DFT results

According to r²SCAN, calcium metaplumbate (CaPbO₃) (Pnma) (partner: Pt(111)) has a work of adhesion to Pt(111) by r2SCAN of 1.64 J/m².
At the HSE06 + spin-orbit coupling level, the interface of Ga₀.₈₇₅In₀.₁₂₅N with GaN, strained to Al₀.₃₇₅Ga₀.₆₂₅N (101̄0) shows an electron barrier from the first layer into the second of 0.352 eV, a calculated first layer's gap of 2.86 eV and a calculated second layer's gap of 3.35 eV.
At the r2SCAN+rVV10 level, cubic ZnS(110) on a rhombohedral Y₆WO₁₂(011̄2) substrate shows a work of separation of 1.43 J/m², a shortest distance across of 1.96 Å and an interface dipole of 3.24 eV.
At the r2SCAN+rVV10 level, cubic AgI(100) on a tetragonal TeO₂(101) substrate shows a work of separation of 0.346 J/m², a shortest distance across of 2.31 Å and an interface dipole of 0.780 eV.
According to r2SCAN+rVV10 with HSE06 band edges, cubic AlP(110)/hexagonal ZnO(101̄0), lattice match 2 has a valence offset (film less substrate) of 1.23 eV and a conduction offset (film less substrate) of 0.970 eV.
According to r2SCAN+rVV10 with HSE06 band edges, hexagonal BN(0001)/hexagonal InN(101̄0) has a valence offset (film less substrate) of -0.588 eV and a conduction offset (film less substrate) of 4.24 eV.
At the r2SCAN+rVV10 level, cubic Cu(100) on a cubic MgO(100) substrate, lattice match 2 (remark: this method failed a lab check: work of separation) shows a work of separation of 0.802 J/m².
According to G0W0 with spin-orbit coupling, BeZnGa4SnGeP8 (Pmn21) has a calculated band gap of 1.8 eV.